Computed values

rev-vdW-DF2 gives splitting of Ir(CH2CHCH2)(CO)3* into co-products Ir(CO)3* and CH2CHCH2* on the (111) face of iridium (remark: it probably has a faster way to split) a Ir-C distance in the transition state (breaking bond) of 2.45 Å, a magnitude of the transition state's imaginary frequency (rigid slab) of 137 cm-1, a net Bader charge on the adsorbate in the transition state of -0.67 e and a zero-point correction to the forward barrier of -0.08 eV.